Calculated properties

| Crystal | Symmetry | Case | Functional | Remark | Effective activation energy of diffusion perpendicular to the c axis at 300 °C, Ru interstitial mechanism, formation and migration included [eV] |
|---|---|---|---|---|---|
| Ru2Al3 intermetallic | I4/mmm | 0.2 atomic percent excess aluminum | r2SCAN + dilute-defect thermodynamics | this method missed its lab check on diffusion in compounds; a lower path may exist; uses lower magnetic states in which it wasn't relaxed | 7.75 |